Calculated properties

gallium-doped germanium with a dopant concentration of 10^18.8 cm⁻³, grown at 900 °C under a hydrogen partial pressure of 10^−2.5 bar
functional: our DFT code (r²SCAN)
remark: in holes, at the solubility limit
log10 doping limit (cm⁻³): 20.94

WSe₂:Nb (30% WS₂, [Nb] = 10^19.2 cm⁻³, growth temperature 650 °C, anion share 0.7)
functional: our DFT code (r²SCAN)
remark: in holes, at the solubility limit
log10 doping limit (cm⁻³): 20.67

As-doped ZnTe (10^17.8 cm⁻³) grown at 1000 °C with an anion share of 0.2
functional: HSE (33% exact exchange) defect energies in mass action
remark: in holes, at the solubility limit
log10 doping limit (cm⁻³): 19.75

Na-doped SnS (10^19.5 cm⁻³) grown at 350 °C with an anion share of 1
functional: VASP (PBEsol with hybrid band edges)
remark: in holes, at the solubility limit
log10 doping limit (cm⁻³): 19.86

silicon containing 10^19.5 In atoms/cm³ and 10^20 Sn atoms/cm³ as grown in a 10^0 bar hydrogen ambient at 550 °C
functional: VASP (PBEsol with hybrid band edges)
remark: in holes, at the solubility limit
log10 doping limit (cm⁻³): 13.38

SiC (polytype 4H, dopant Al, dopant concentration 10^20/cm³, growth temp. 2175 °C, anion share 1)
functional: VASP (PBEsol with hybrid band edges)
remark: in holes, at the solubility limit
log10 doping limit (cm⁻³): 17.98

Be-doped GaSb (10^20.3 cm⁻³) grown at 600 °C with an anion share of 0.7
functional: VASP (PBEsol)
remark: in holes, at the solubility limit
log10 doping limit (cm⁻³): 20.38

Be-doped GaP (10^17 cm⁻³) grown at 1000 °C with an anion share of 0.65
functional: VASP (PBEsol with hybrid band edges)
remark: in holes, at the solubility limit
log10 doping limit (cm⁻³): 19.28

CdTe:As (20% CdSe, [As] = 10^17.3 cm⁻³, growth temperature 600 °C, anion share 0.5)
functional: our DFT code (r²SCAN)
remark: in holes, at the solubility limit
log10 doping limit (cm⁻³): 17.85

GaAs grown at 600 °C and anion share 0.5 with Be and N doping concentrations of 10^15.5 and 10^18.2 cm⁻³
functional: HSE (33% exact exchange) defect and phase energies with PBEsol corrections in mass action
remark: in holes, at the solubility limit
log10 doping limit (cm⁻³): 10.35

GaSe grown at 350 °C and anion share 0.75 with Zn and Sn doping concentrations of 10^17.6 and 10^18.7 cm⁻³
functional: our DFT code (r²SCAN)
remark: in holes, at the solubility limit
log10 doping limit (cm⁻³): 15.97

Si, doped with 10^19 cm⁻³ Ga, grown at 1000 °C
functional: VASP (PBEsol with hybrid band edges)
remark: in holes, at the solubility limit
log10 doping limit (cm⁻³): 19.69

InAs, doped with 10^16.1 cm⁻³ Zn, grown at 750 °C with anion share 0.75 and 10^−1 bar of hydrogen, annealed at 400 °C
functional: VASP (PBEsol)
remark: in holes, at the solubility limit
log10 doping limit (cm⁻³): 20.52

GaSb–AlSb alloy (40% AlSb) doped with Zn to 10^20.35 cm⁻³, grown at 695 °C, anion share 0.75 and a hydrogen partial pressure of 10^−4 bar, with a post-growth anneal at 350 °C
functional: our DFT code (r²SCAN)
remark: in holes, at the solubility limit
log10 doping limit (cm⁻³): 20.73

WS2, doped with 10^20.7 cm⁻³ Nb, grown at 700 °C with anion share 0.7
functional: VASP (PBEsol with hybrid band edges)
remark: in holes, at the solubility limit
log10 doping limit (cm⁻³): 19.49

CuGaO2, doped with 10^20.1 cm⁻³ Mg, grown at 1100 °C with anion share 0.8 and copper share 1
functional: our DFT code (r²SCAN)
remark: in holes, at the solubility limit
log10 doping limit (cm⁻³): 21.50

GaSb–AlSb alloy (40% AlSb) doped with Ge to 10^19.1 cm⁻³, grown at 520 °C, anion share 0 and a hydrogen partial pressure of 10^−3 bar, with a post-growth anneal at 350 °C
functional: VASP (PBEsol)
remark: in holes, at the solubility limit
log10 doping limit (cm⁻³): 20.38

ZnTe:Na (32% MgTe, [Na] = 10^17.3 cm⁻³, growth temperature 600 °C, anion share 1)
functional: VASP (PBEsol)
remark: in holes, at the solubility limit
log10 doping limit (cm⁻³): 18.04

Na-doped MgTe (10^16.5 cm⁻³) grown at 325 °C with an anion share of 1
functional: our DFT code (r²SCAN)
remark: in holes, at the solubility limit
log10 doping limit (cm⁻³): 15.65

Zn-doped GaAs (10^19.7 cm⁻³) grown at 550 °C with an anion share of 1
functional: our DFT code (r²SCAN)
remark: in holes, at the solubility limit
log10 doping limit (cm⁻³): 19.77

niobium-doped WSe₂ with a dopant concentration of 10^19.5 cm⁻³, annealed at 425 °C after growth at 1000 °C, an anion share of 0.3 and a hydrogen partial pressure of 10^−3.5 bar
functional: HSE06 defect energies with mass action
remark: in holes, at the solubility limit
log10 doping limit (cm⁻³): 20.96

BAs, doped with 10^18.8 cm⁻³ Be, grown at 900 °C with anion share 0.5
functional: VASP (PBEsol with hybrid band edges)
remark: in holes, at the solubility limit
log10 doping limit (cm⁻³): 19.22

germanium–silicon with 35% silicon content, doped with gallium to 10^20.7 atoms/cm³ and tin to 10^20 atoms/cm³ and grown at 550 °C in a hydrogen ambient of 10^0 bar
functional: our DFT code (r²SCAN)
remark: in holes, at the solubility limit
log10 doping limit (cm⁻³): 20.47

Na-doped SnSe (10^18.68 cm⁻³) grown at 350 °C with an anion share of 1
functional: VASP (PBEsol with hybrid band edges)
remark: in holes, at the solubility limit
log10 doping limit (cm⁻³): 19.62